First-principles data

Within r2SCAN, the neutral point defect Ni_{Al} (site 1 of 6) in Ta2NbNi3Al6 in Cm (36-atom supercell) (remark: doubtful: the result may have an error that comes from the set-up or the analysis) is found to have a mean outward shift of the defect site's first shell of neighbours of -0.142 Å.
Within r²SCAN+D3(BJ), the neutral point defect v_{S} (next to 1 Nb and 2 Sn) in SnHfNb2S8 in P2/m (24-atom supercell) is found to have a mean outward shift of the defect site's first shell of neighbours of -0.117 Å and a largest shift of a host atom of 0.437 Å.